First-principles data

Task: estimate the PBEsol result for tetragonal MgLa2Cu3Al4 (space group P-4m2, No. 115) (-3.6% biaxial strain in the (100) plane, other dimensions held).
Answer: density of states within about 0.2 eV of the Fermi level 0.673 states/eV per atom, energy relative to the unstrained cell 29.87 meV/atom and mean in-plane stress, positive in tension -7.636 GPa